First-principles data

Task: estimate the TASK result for Cl interstitial near the amorphous HfO₂/amorphous InGaZn₄O₇ interface (3.2 Å into the amorphous InGaZn4O7 from interface 2, bonded to 3 Hf + 1 In + 1 Zn at charge +3, bonded to 2 Zn at charge -1) (remark: one site in one model; a metastable level in HSE06; the glass itself may hold the carrier; the same calculation in HSE06 missed its lab check).
Answer: (0/-1) charge transition level above the a-InGaZn₄O₇ VBM 0.31 eV

Q: What does TASK give for interstitial Ga near the interface of amorphous Al2O3 on amorphous InGaZn4O7 (4.7 Å into the amorphous Al2O3 from interface 1, bonded to 5 O at charge +3, bonded to 1 Al + 2 O at charge +1) (remark: one site in one model; one charge is only metastable; not converged with the cell's size; the same calculation in HSE06 missed its lab check)?
A: The (+3/+2) charge transition level above the a-InGaZn₄O₇ VBM is 2.39 eV.